Task: estimate the a collision-limit estimate on ωB97M-V//PBE0-D3(BJ) result for the gas-phase reaction GeH3(CF3) → GeH2(CF3) + H (remark: not checked against measurements).
Answer: log10 of an upper bound on the high-pressure rate constant in s⁻¹ at 200 °C -21.8, log10 of an upper bound on the high-pressure rate constant in s⁻¹ at 300 °C -15.0 and log10 of an upper bound on the high-pressure rate constant in s⁻¹ at 400 °C -10.2

Task: estimate the a collision-limit estimate on ωB97M(2)//PBE0-D3(BJ) result for the gas-phase reaction LaPhCl2 → LaCl2 + Ph (remark: not checked against measurements).
Answer: log10 of an upper bound on the high-pressure rate constant in s⁻¹ at 200 °C -18.4, log10 of an upper bound on the high-pressure rate constant in s⁻¹ at 300 °C -11.9 and log10 of an upper bound on the high-pressure rate constant in s⁻¹ at 400 °C -7.3

Q: What does a collision-limit estimate on r²SCAN-D4//PBE0-D3(BJ) give for the gas-phase reaction MnCp(CO)2(thf) → MnCp(CO)2 + THF (thf: tetrahydrofuran) (remark: not checked against measurements; a ground state's spin is unsure)?
A: The log10 of an upper bound on the high-pressure rate constant in s⁻¹ at 200 °C is 10.0, the log10 of an upper bound on the high-pressure rate constant in s⁻¹ at 300 °C is 11.8 and the log10 of an upper bound on the high-pressure rate constant in s⁻¹ at 400 °C is 13.0.

Task: estimate the a collision-limit estimate on r²SCAN-D4//PBE0-D3(BJ) result for the gas-phase reaction MoF2Cl3 → MoF2Cl2 + Cl (remark: not checked against measurements).
Answer: log10 of an upper bound on the high-pressure rate constant in s⁻¹ at 200 °C -10.7, log10 of an upper bound on the high-pressure rate constant in s⁻¹ at 300 °C -5.8 and log10 of an upper bound on the high-pressure rate constant in s⁻¹ at 400 °C -2.4

Task: estimate the a collision-limit estimate on ωB97M(2)//PBE0-D3(BJ) result for the gas-phase reaction GaH2(tBu) → GaH2 + tBu (remark: not checked against measurements).
Answer: log10 of an upper bound on the high-pressure rate constant in s⁻¹ at 200 °C -12.0, log10 of an upper bound on the high-pressure rate constant in s⁻¹ at 300 °C -6.8 and log10 of an upper bound on the high-pressure rate constant in s⁻¹ at 400 °C -3.1

Q: What does a collision-limit estimate on ωB97M(2)//PBE0-D3(BJ) give for the gas-phase reaction AsMe2(hmds) → AsMe2 + hmds (hmds: bis(trimethylsilyl)amido) (remark: not checked against measurements)?
A: The log10 of an upper bound on the high-pressure rate constant in s⁻¹ at 200 °C is -12.4, the log10 of an upper bound on the high-pressure rate constant in s⁻¹ at 300 °C is -6.6 and the log10 of an upper bound on the high-pressure rate constant in s⁻¹ at 400 °C is -2.6.

Task: estimate the a collision-limit estimate on CCSD(T)//PBE0-D3(BJ) result for the gas-phase reaction PbF → Pb + F (remark: not checked against measurements; spin-orbit coupling is treated only roughly).
Answer: log10 of an upper bound on the high-pressure rate constant in s⁻¹ at 200 °C -27.9, log10 of an upper bound on the high-pressure rate constant in s⁻¹ at 300 °C -20.6 and log10 of an upper bound on the high-pressure rate constant in s⁻¹ at 400 °C -15.4

Task: estimate the a collision-limit estimate on r²SCAN-D4//PBE0-D3(BJ) result for the gas-phase reaction Pt(CO)3(CNMe) → Pt(CO)3 + CNMe (CNMe: methyl isocyanide) (remark: not checked against measurements).
Answer: log10 of an upper bound on the high-pressure rate constant in s⁻¹ at 200 °C 8.0, log10 of an upper bound on the high-pressure rate constant in s⁻¹ at 300 °C 9.7 and log10 of an upper bound on the high-pressure rate constant in s⁻¹ at 400 °C 10.8

Q: What does a collision-limit estimate on ωB97M-V//PBE0-D3(BJ) give for the gas-phase reaction SnMe(NMe2)3 → Sn(NMe2)3 + Me (remark: not checked against measurements)?
A: The log10 of an upper bound on the high-pressure rate constant in s⁻¹ at 200 °C is -11.6, the log10 of an upper bound on the high-pressure rate constant in s⁻¹ at 300 °C is -6.4 and the log10 of an upper bound on the high-pressure rate constant in s⁻¹ at 400 °C is -2.7.

Task: estimate the a collision-limit estimate on r²SCAN-D4//PBE0-D3(BJ) result for the gas-phase reaction BiEt → Bi + Et (remark: not checked against measurements).
Answer: log10 of an upper bound on the high-pressure rate constant in s⁻¹ at 200 °C 1.4, log10 of an upper bound on the high-pressure rate constant in s⁻¹ at 300 °C 4.0 and log10 of an upper bound on the high-pressure rate constant in s⁻¹ at 400 °C 5.9

Q: What does a collision-limit estimate on PBE0-D3(BJ) give for the gas-phase reaction Ga(CH2Ph)Cl2 → GaCl2 + CH2Ph (remark: not checked against measurements)?
A: The log10 of an upper bound on the high-pressure rate constant in s⁻¹ at 200 °C is -8.2, the log10 of an upper bound on the high-pressure rate constant in s⁻¹ at 300 °C is -3.4 and the log10 of an upper bound on the high-pressure rate constant in s⁻¹ at 400 °C is 0.0.

Q: What does a collision-limit estimate on r²SCAN-D4//PBE0-D3(BJ) give for the gas-phase reaction AlH2(NiPr2) → AlH2 + NiPr2 (remark: not checked against measurements)?
A: The log10 of an upper bound on the high-pressure rate constant in s⁻¹ at 200 °C is -20.5, the log10 of an upper bound on the high-pressure rate constant in s⁻¹ at 300 °C is -13.6 and the log10 of an upper bound on the high-pressure rate constant in s⁻¹ at 400 °C is -8.8.

Task: estimate the a collision-limit estimate on PBE0-D3(BJ) result for the gas-phase reaction SeEt2 → SeEt + Et (remark: not checked against measurements).
Answer: log10 of an upper bound on the high-pressure rate constant in s⁻¹ at 200 °C -8.6, log10 of an upper bound on the high-pressure rate constant in s⁻¹ at 300 °C -3.6 and log10 of an upper bound on the high-pressure rate constant in s⁻¹ at 400 °C -0.1

Task: estimate the a collision-limit estimate on r²SCAN-D4//PBE0-D3(BJ) result for the gas-phase reaction Ti(OH) → Ti + OH (remark: not checked against measurements; a ground state's spin is unsure).
Answer: log10 of an upper bound on the high-pressure rate constant in s⁻¹ at 200 °C -38.5, log10 of an upper bound on the high-pressure rate constant in s⁻¹ at 300 °C -29.0 and log10 of an upper bound on the high-pressure rate constant in s⁻¹ at 400 °C -22.4

Task: estimate the a collision-limit estimate on PBE0-D3(BJ) result for the gas-phase reaction [Hf(SiH3)4]2 → 2 Hf(SiH3)4 (remark: not checked against measurements).
Answer: log10 of an upper bound on the high-pressure rate constant in s⁻¹ at 200 °C -29.2, log10 of an upper bound on the high-pressure rate constant in s⁻¹ at 300 °C -19.7 and log10 of an upper bound on the high-pressure rate constant in s⁻¹ at 400 °C -13.0

Task: estimate the a collision-limit estimate on ωB97M(2)//PBE0-D3(BJ) result for the gas-phase reaction AlMe3(NMe3) → AlMe3 + NMe3 (remark: not checked against measurements).
Answer: log10 of an upper bound on the high-pressure rate constant in s⁻¹ at 200 °C 6.1, log10 of an upper bound on the high-pressure rate constant in s⁻¹ at 300 °C 8.3 and log10 of an upper bound on the high-pressure rate constant in s⁻¹ at 400 °C 9.7

Q: What does a collision-limit estimate on ωB97M-V//PBE0-D3(BJ) give for the gas-phase reaction Co(CO)2(NO)(NMe3) → Co(CO)(NO)(NMe3) + CO (remark: not checked against measurements; the functionals disagree widely; spin-contaminated)?
A: The log10 of an upper bound on the high-pressure rate constant in s⁻¹ at 200 °C is 7.2, the log10 of an upper bound on the high-pressure rate constant in s⁻¹ at 300 °C is 9.2 and the log10 of an upper bound on the high-pressure rate constant in s⁻¹ at 400 °C is 10.6.

Task: estimate the a collision-limit estimate on ωB97M-V//PBE0-D3(BJ) result for the gas-phase reaction AlH2Ph → AlH2 + Ph (remark: not checked against measurements).
Answer: log10 of an upper bound on the high-pressure rate constant in s⁻¹ at 200 °C -25.6, log10 of an upper bound on the high-pressure rate constant in s⁻¹ at 300 °C -18.0 and log10 of an upper bound on the high-pressure rate constant in s⁻¹ at 400 °C -12.6

Q: What does a collision-limit estimate on ωB97M(2)//PBE0-D3(BJ) give for the gas-phase reaction La(NMe2)3 → La(NMe2)2 + NMe2 (remark: not checked against measurements)?
A: The log10 of an upper bound on the high-pressure rate constant in s⁻¹ at 200 °C is -16.4, the log10 of an upper bound on the high-pressure rate constant in s⁻¹ at 300 °C is -10.1 and the log10 of an upper bound on the high-pressure rate constant in s⁻¹ at 400 °C is -5.7.

Task: estimate the a collision-limit estimate on PBE0-D3(BJ) result for the gas-phase reaction [Cu(NEtMe)]2 → 2 Cu(NEtMe) (remark: not checked against measurements).
Answer: log10 of an upper bound on the high-pressure rate constant in s⁻¹ at 200 °C -6.5, log10 of an upper bound on the high-pressure rate constant in s⁻¹ at 300 °C -1.8 and log10 of an upper bound on the high-pressure rate constant in s⁻¹ at 400 °C 1.5

Q: What does a collision-limit estimate on ωB97M(2)//PBE0-D3(BJ) give for the gas-phase reaction ZnCl(NHEt) → ZnCl + NHEt (remark: not checked against measurements)?
A: The log10 of an upper bound on the high-pressure rate constant in s⁻¹ at 200 °C is -17.1, the log10 of an upper bound on the high-pressure rate constant in s⁻¹ at 300 °C is -10.9 and the log10 of an upper bound on the high-pressure rate constant in s⁻¹ at 400 °C is -6.6.

Task: estimate the a collision-limit estimate on ωB97M-V//PBE0-D3(BJ) result for the gas-phase reaction TiCl4(thf) → TiCl4 + THF (thf: tetrahydrofuran) (remark: not checked against measurements).
Answer: log10 of an upper bound on the high-pressure rate constant in s⁻¹ at 200 °C 12.0 and log10 of an upper bound on the high-pressure rate constant in s⁻¹ at 300 °C 13.0

Task: estimate the a collision-limit estimate on r²SCAN-D4//PBE0-D3(BJ) result for the gas-phase reaction Cr(CO)5(NMe3) → Cr(CO)4(NMe3) + CO (remark: not checked against measurements).
Answer: log10 of an upper bound on the high-pressure rate constant in s⁻¹ at 200 °C 1.8, log10 of an upper bound on the high-pressure rate constant in s⁻¹ at 300 °C 4.9 and log10 of an upper bound on the high-pressure rate constant in s⁻¹ at 400 °C 7.0

Q: What does a collision-limit estimate on ωB97M-V//PBE0-D3(BJ) give for the gas-phase reaction GaH2(NEt2) → GaH2 + NEt2 (remark: not checked against measurements)?
A: The log10 of an upper bound on the high-pressure rate constant in s⁻¹ at 200 °C is -17.3, the log10 of an upper bound on the high-pressure rate constant in s⁻¹ at 300 °C is -11.0 and the log10 of an upper bound on the high-pressure rate constant in s⁻¹ at 400 °C is -6.7.